At the r2SCAN with a full core hole level, an O atom (neighbours Ga at 1.84 Å (which has 4 O), In at 2.10 Å (4 O), In at 2.14 Å (4 O); 3.48 Å from the defect) at an O vacancy (charge 0; the missing O was bonded to 3 In and 1 Zn; nearest metals In at 1.7 Å, Zn at 2.0 Å, In at 2.5 Å, In at 2.9 Å and In at 2.9 Å) in amorphous InGaZnO4 of low density (5.53 g/cm³) (1 eV broadening, energy scale calibrated to ZnO's measured peak) (remark: such values missed their lab check; a learned potential made the glass) shows an onset of the O K-edge absorption (where the cross-section reaches 0.25 Mb) of 531.69 eV, a centroid of the O K-edge absorption (over 528 to 548 eV) of 538.34 eV, a peak energy of the O K-edge absorption (1st of 3 peaks) of 533.0 eV, a peak energy of the O K-edge absorption (2nd of 3 peaks) of 534.7 eV and a peak energy of the O K-edge absorption (3rd of 3 peaks) of 538.7 eV. At the LAK with a full core hole on r2SCAN geometries level, an O atom (neighbours Ga at 1.92 Å (which has 4 O), In at 2.27 Å (6 O), Zn at 2.28 Å (5 O), In at 2.33 Å (6 O), In at 2.51 Å (6 O)) in amorphous indium gallium zinc oxide with an atomic ratio of In:Ga:Zn = 3:2:1 (melt-quench model no. 5, without defects, 1 eV smearing, energy calibration from the experimental ZnO peak position) (remark: such values missed their lab check; a learned potential made the glass) shows an onset of the O K-edge absorption (where the cross-section reaches 0.25 Mb) of 531.74 eV, a centroid of the O K-edge absorption (over 528 to 548 eV) of 538.20 eV, a peak energy of the O K-edge absorption (1st of 4 peaks) of 533.2 eV, a peak energy of the O K-edge absorption (2nd of 4 peaks) of 535.4 eV, a peak energy of the O K-edge absorption (3rd of 4 peaks) of 537.7 eV and a peak energy of the O K-edge absorption (4th of 4 peaks) of 542.0 eV.